Computed values

## YAgSn (P63mc), after r2SCAN structural relaxation
PBEsol results
average carrier speed at the Fermi level: 5.38 ×10⁵ m/s

## gas-phase dissociative ionization e⁻ + InMeEt → InEt + CH3⁺ + 2 e⁻
PBE0-D3(BJ)//ωB97X-D3(BJ) results
remark: not checked against measurements
thermodynamic threshold (T = 0 K): 11.17 eV

## gaseous Rh(CO)(N2), name: carbonyl(dinitrogen)rhodium
B2GP-PLYP-D3(BJ)//ωB97X-D3(BJ) results
remark: not checked against measurements
vertical ionization potential: 7.92 eV
IP_ad: 7.87 eV
EA (vertical): 1.69 eV
adiabatic electron affinity: 2.06 eV
vertical detachment energy (VDE) of the anion: 2.39 eV

## the reaction RuO3* → RuO2* + O* on Ru(0001) precovered with 7.9 CO per nm², 1.02 nm² cell
r2SCAN+rVV10//rev-vdW-DF2 results
remark: the same calculation in rev-vdW-DF2 missed its lab check on clean surfaces' barriers
forward barrier Ea,fwd, referenced to the adsorbed reactant: 0.13 eV
reverse barrier referenced to the products adsorbed separately: 1.03 eV
ΔΔE_TS (covered − clean, each vs. gas phase): 0.84 eV